First-principles data

Crystal  Space group  Theory  Result
Ag4 Ga1 In1 Li2  P4/mmm, no. 123  r2SCAN  states at the Fermi level 0.27 per eV per atom
Au5 Pd6 Zn1  Cmmm, no. 65  r2SCAN  nearest neighbours (Pd–Zn) 2.66 Å; nearest neighbours (Pd–Au) 2.70 Å
Ca1 Ce1 F8 Na2  I4̄m2, no. 119  r2SCAN  hole mass (in the ab plane) 4.5 m_e; hole mass (along c) 2.5 m_e
Bi2 Cs2 Se5 Zn1  Pnma, no. 62  r2SCAN+rVV10  electron density of states mass 1.2 m_e; effective density of conduction states at 300 K 3.3e+19 per cm³; distance to the next conduction band 0.00 eV; hole mass 1.3 m_e; hole density of states mass 2.9 m_e; effective density of valence states at 300 K 1.2e+20 per cm³
K2PtCl6  I4/m  r2SCAN+rVV10  field gradient Vzz (K) -0.118 ×10²¹ V/m²; field gradient's asymmetry (K) 0.00; quadrupole coupling size (K) 0.172 MHz; highest NQR line (K) 0.086 MHz
Au2 Pd2 Pt1  R3̄m, no. 166  r2SCAN  volume 16 Å³/atom
F1 Ga1 S1  Pnnm, no. 58  r2SCAN+rVV10  electron mass within layers 0.32 m_e; electron density of states mass 0.36 m_e; effective density of conduction states at 300 K 5.5e+18 per cm³; distance to the next conduction band 0.48 eV; hole mass 1.4 m_e; hole mass within layers 5.5 m_e
Cu3 Ir1 La4  Pmm2, no. 25  r2SCAN  states at the Fermi level 0.80 per eV per atom
O8 Ra3 Ta2  R3̄m, no. 166  r2SCAN  electron mass (in the ab plane) 0.35 m_e; electron mass (along c) 0.49 m_e
Hf1 O6 Sb2 Tl2  C2/m, no. 12  r2SCAN+rVV10  hole density of states mass 0.98 m_e; effective density of valence states at 300 K 2.5e+19 per cm³; distance to the next valence band 1.56 eV
Ba1 Cu2 N4 Sr4  P4/ncc, no. 130  r2SCAN  bulk over shear modulus 2.16; longitudinal sound speed 4.43 km/s; transverse sound speed 2.37 km/s; mean sound speed 2.64 km/s; Debye temperature 281 K; minimum lattice thermal conductivity 0.65 W/(m K)
sodium zinc phosphate  P2₁/c, no. 14  r2SCAN shifted to the HSE06 gap  refractive index at long wavelengths 1.54; electronic permittivity 2.37; refractive index at 589 nm 1.55; birefringence at long wavelengths 0.005; birefringence at 589 nm 0.005; Abbe number 70
C₁₁H₁₇NO₉Zn  P1, no. 1  r2SCAN+rVV10  volume 9 Å³/atom
O4 P1 Sn1  P2₁/c, no. 14  r2SCAN shifted to the HSE06 gap  onset of direct absorption at 1 per μm 4.97 eV; computed onset above band gap 0.18 eV; onset of direct absorption at 10 per μm 5.43 eV; direct absorption at 589 nm 0.00 per μm; efficiency of an ideal solar cell 0.5 μm thick by direct absorption 0.0 %
FeSi-type RuSi  P213  r2SCAN  bulk modulus 223 GPa
Br3 F1 Pb2  C2/m, no. 12  r2SCAN+rVV10  mean electron effective mass 0.68 m_e